Ag6GeO4(SeO4) (space group I41/amd) by r²SCAN+rVV10 -> formation energy -0.67 eV/atom
Sn₂K₂O₃ (space group R32) by r²SCAN+rVV10 -> formation energy -1.63 eV/atom
Te2SO7 (space group Pmn21) by r²SCAN+D4 -> formation energy -1.25 eV/atom
SnZn₃GeTe₅ (space group R3m) by r²SCAN+rVV10 -> formation energy -0.36 eV/atom
Zr3GeC (space group Cmcm) by r²SCAN -> formation energy -0.91 eV/atom
Na4Pd2O (space group I4/mmm) by r²SCAN -> formation energy -0.58 eV/atom
ZnCrB₂O₆ (space group R-3) by r²SCAN+U -> formation energy -2.26 eV/atom
BeMgF₄ (space group Cmcm) by r²SCAN+rVV10 -> formation energy -3.68 eV/atom
Mn₃KN (space group P4/mmm) by r²SCAN -> formation energy 0.43 eV/atom
CuCs₃SiTe₃Se (space group Cm) by r²SCAN -> formation energy -0.87 eV/atom
Tl4CaTe3 (space group I4/mcm) by r²SCAN+rVV10 -> formation energy -0.73 eV/atom
Be₆Si₅O₁₂ (space group I-43m) by r²SCAN -> formation energy -2.70 eV/atom
TcGa2Sn (space group P-421m) by r²SCAN+rVV10 -> formation energy -0.21 eV/atom
CdTe₂ (space group Pa-3) by r²SCAN+rVV10 -> formation energy -0.31 eV/atom
IrTcSi₃ (space group Pbcn) by r²SCAN -> formation energy -0.62 eV/atom
Be5NiTe6 (space group P42/mmc) by r²SCAN -> formation energy -0.36 eV/atom